## LaScCu2Ga2 (P-3m1)
DFT-r2SCAN results
absorption of a small sphere in water (400 to 700 nm): 18 μm²/μm³
absorption of a small sphere in water (700 to 1350 nm): 7.3 μm²/μm³

## Bi₄NbO₈Br (Pbcn)
DFT-r2SCAN results
field gradient Vzz (Nb): 5.45 ×10²¹ V/m²
field gradient's asymmetry (Nb): 0.24
quadrupole coupling size (Nb): 42.2 MHz
highest NQR line (Nb): 6.99 MHz
field gradient Vzz (Br): 3.89 ×10²¹ V/m²
field gradient's asymmetry (Br): 0.27

## RbLaVS₄ (P-1)
r2SCAN+rVV10 results
magnetisation: 0.061 T

## KLuSe₂ (R-3m)
r2SCAN + SOC results
valence spin splitting: 0.00 meV
valence spin splitting coefficient α: 0.00 eV Å
conduction spin splitting: 0.00 meV
conduction spin splitting coefficient α: 0.00 eV Å

## ZrPd₃Au₄ (Immm)
DFT-r2SCAN results
permittivity at 633 nm (ε1): 9.5
permittivity at 633 nm (ε2): 33

## La₂AgSi (P2₁/m)
DFT-r2SCAN results
mean Bader charge (La): 1.31 e
mean Bader charge (Ag): -1.06 e
mean Bader charge (Si): -1.55 e

## Zr₄C₃P (P6₃/mmc)
DFT-r2SCAN results
permittivity at 633 nm (ε1): 5.5
permittivity at 633 nm (ε2): 12

## TaMo6 (R-3)
DFT-r2SCAN results
colour CIELAB (L*): 81
colour CIELAB (a*): 1
colour CIELAB (b*): -1
colour CIELAB (C*): 2